Simulation summary

[r²SCAN] Pb5STe4 (space group R3m): CBM effective mass = 0.40 m₀
[r2SCAN+D3(BJ)] Cs2BaCaZnSe4 (space group Cm): CBM effective mass = 0.32 m₀
[PBEsol] TlZnInCl6 (space group P312): CBM effective mass = 0.67 m₀
[WC] B2NP (space group P-4m2): CBM effective mass = 0.25 m₀
[HLE17] Cs2SrI3Cl (space group Immm): CBM effective mass = 0.42 m₀
[r²SCAN] Rb2TeO4 (space group I4/mmm): CBM effective mass = 0.70 m₀
[HISS] SrGeCl6 (space group Fm-3m): CBM effective mass = 0.47 m₀
[r2SCAN+D3(BJ)] RaP2O6 (space group P-31m): CBM effective mass = 0.51 m₀
[HISS] LiGaSe2 (space group P-4m2): CBM effective mass = 0.20 m₀
[vdW-DF-cx] Al2Se2Te (space group I41md) (remark: doubtful): CBM effective mass = 0.41 m₀
[HISS] RbAgZnSe2 (space group Cmme): CBM effective mass = 0.27 m₀
[r2SCAN+SOC] BeZnCd2SeTe3 (space group Amm2): CBM effective mass = 0.13 m₀
[AK13] MgPbAsP (space group I212121): CBM effective mass = 0.16 m₀
[BLYP] Pb3HgSeTe3 (space group Amm2) (remark: doubtful: it relaxed to a cell whose proportions differ from the given one's by over 8%): CBM effective mass = 0.18 m₀
[BEEF-vdW] Ca2SrSn2O7 (space group I4/mmm): CBM effective mass = 0.34 m₀
[LDA] Cs2CaTeS (space group Ima2): CBM effective mass = 0.31 m₀
[AK13] RbKAuP (space group P21/m): CBM effective mass = 0.49 m₀
[r²SCAN] AlB3P3As (space group Pm): CBM effective mass = 0.35 m₀
[LMBJ] ordered Zn0.25Cd0.75Te (space group R3m): CBM effective mass = 0.15 m₀
[MS-B86bl] TiSiO4 (titanium orthosilicate) (space group I-4) (remark: doubtful): CBM effective mass = 3.80 m₀
[r²SCAN] AuAl3As2Se2 (space group P-4m2): CBM effective mass = 0.13 m₀
[rVV10] IrSF (space group P3m1): CBM effective mass = 1.17 m₀
[LDA] NaGeAs (space group R3m) (remark: doubtful: the gap is so narrow that the bands may be inverted): CBM effective mass = 0.24 m₀
[HSE12s] Cs2Hg3Pb2S8 (space group P-1): CBM effective mass = 0.46 m₀
[PBEsol] Cu2ZnTiS2Se2 (space group Fmm2): CBM effective mass = 1.11 m₀
[MS1] Cs2PdSe2 (space group Immm): CBM effective mass = 1.00 m₀
[HSE06] Sr2TlIO6 (space group R3): CBM effective mass = 0.92 m₀
[r²SCAN] Ba4NaCuO6 (space group C2/m) (remark: doubtful): CBM effective mass = 4.85 m₀
[WC] IrPO4 (space group I41md): CBM effective mass = 0.57 m₀
[r²SCAN] CuAl2AsS2 (space group I-4m2): CBM effective mass = 0.33 m₀
[HISS] BeZn3STe3 (space group R3m): CBM effective mass = 0.23 m₀
[SOGGA] LaYV2O8 (space group I-4): CBM effective mass = 1.98 m₀